tetragonal magnesium boron nitride (space group P4/mmm, tetragonal), under 10 GPa pressure by PBEsol → Hill-averaged shear modulus GH 39.63 GPa, E_Hill 109.7 GPa, elastic modulus C11 340.5 GPa, elastic modulus C13 73.91 GPa, elastic modulus C33 320.4 GPa, elastic modulus C44 3.70 GPa
monoclinic Sn3TeSeI2 (space group Cm, monoclinic) by LDA (remark: doubtful) → harmonic average of the effective mass of holes over crystal directions 0.102 mₑ